| formula | case | theory | remark | result |
|---|---|---|---|---|
| a-SiO2 with 4.1 F/nm² | reaction Mo(CO)6 → Mo(CO)5* + CO, 1.45 nm² cell | rev-vdW-DF2//r2SCAN+rVV10 | r2SCAN+rVV10 missed its lab check on barriers; one patch of a glass that a learned potential made; the saddle may be that of another motion; the slab has a lower form | activation barrier (from the adsorbed state) 1.60 eV; transition-state energy (relative to the separated reactants) 1.09 eV |
| H-free amorphous silicon oxycarbide with 9 at.% C (Si42C10O64 model) | one CO molecule, at one cell's bottleneck, in a ring of 6 Si, 1 C and 5 O atoms, centred 1.78 Å from the nearest atom of the undisturbed glass, closest contact C to O 2.30 Å | r2SCAN+rVV10 | not checked against measurements; the glass is a bond-switching model; for the intact gas, which may also react with the glass | barrier to permeation (highest point of the easiest path through the glass, relative to the free gas) 2.50 eV; barrier to diffusion (highest point of the easiest path through the glass, relative to the lowest site) 2.85 eV; zero-point correction to the barrier to permeation 0.07 eV |
| second transition state in the aqueous cleavage of the Si-O bond of Si(OSiH3)2(OH)-OSiH3 (a cluster model of SiO2) by HO2⁻ (keeping its O-O bond) | 3 further explicit waters, etchant at 1 mol/L, associative path; at this point: Si-O breaks | ωB97M-V/SMD//B3LYP-D4 | - | Si-O Wiberg bond order (bond to the leaving group) 0.18; intrinsic atomic orbital charge on the central Si 1.88 e; intrinsic atomic orbital charge on the leaving O -1.02 e |
| amorphous In-Ga-Zn oxide (In:Ga:Zn = 2:1:1) | O atom (bonded to 2 In, 1 Ga and 1 Zn; 2.83 Å from the defect) at interstitial H (charge -1; as H on metal; nearest metals In at 1.8 Å, Ga at 2.6 Å, Zn at 2.7 Å, Zn at 2.7 Å and In at 2.7 Å) | DFT-r2SCAN | not checked against measurements; a learned potential made the glass; usually not the lowest form at this charge; includes a lasting rearrangement of the glass; without the cell's charged background, about 0.2 eV higher per unit of positive charge; with the core hole its sign may differ | initial-state O 1s binding-energy shift (relative to its element's mean in the defect-free film) 0.00 eV; initial-state O 1s binding-energy shift (relative to the same atom without the defect) -0.14 eV |
| bare Ru(0001) | C atom (bonded to H and 2 C, and to Ru of the surface; one of 2 alike) of intact adsorbed thiophene, coverage 0.99 per nm² | PBEsol ΔSCF on r2SCAN+rVV10 geometries | its lab check passed, but had no case like this; at best metastable, as a reacted form is lower | core-level C 1s binding energy (from the Fermi level, calibrated to one measured line) 284.50 eV |
| the reaction cyclo[CH2CHCHCHCHCH]* → C6H6* + H* on Mo/N-terminated β-Mo2N(001) | - | r2SCAN+rVV10//rev-vdW-DF2 | the same calculation in rev-vdW-DF2 missed its lab check | activation barrier from the adsorbed reactant 0.25 eV |
| β-phase Si3N4 (0001) surface with areal densities of 6.0 NH2/nm² and 6.0 NH/nm² | band of the Si-N stretch of NH2 bonded to Si (mixed with the motion of the slab's own bonds; 2 modes per cell) at the reacting site before the step N-H* + HfCp(NMe2)3 → N-Hf(C5H5)(NMe2)2* + HNMe2, 1.5 nm² cell | r2SCAN+rVV10 | such values missed their lab check in r2SCAN+rVV10 | harmonic wavenumber (intensity-weighted mean) 836 cm-1; harmonic wavenumber with D in place of H 794 cm-1 |
| gaseous HfH⁻ | triplet, anion of: hafnium monohydride | ωB97X-D3(BJ) | - | Hirshfeld charge on the Hf atom -0.70 e; Hirshfeld charge on the H atom -0.30 e; Hirshfeld spin population on the Hf atom 1.98; Hirshfeld spin population on the H atom 0.02 |